| Compound | Symmetry | Case | Theory | Remark | Log10 of the equilibrium pairing constant (the pairs' concentration over the product of the lone atoms', all per host atom, in dilute solution at 100 °C) | Log10 of the equilibrium pairing constant (the pairs' concentration over the product of the lone atoms', all per host atom, in dilute solution at 400 °C) |
|---|---|---|---|---|---|---|
| cubic molybdenum | Im-3m, No. 229 | F_Mo–N_i pair (with F off-center), 108-site supercell | RPBE on rescaled r2SCAN geometries | not checked against measurements; may include binding to the vacancy beside F; the interaction reaches far, so further shells and periodic images may matter; only an order of magnitude, with no vibrational entropy | 22.8 | 12.4 |